Computed values

We ran r²SCAN+rVV10 with HSE06 band edges on Pca21 CoAsS(010) on Fd-3m Ge(100) and found that its valence-band offset (CoAsS minus Ge) is -0.841 eV and its conduction-band offset (CoAsS minus Ge) is 0.272 eV.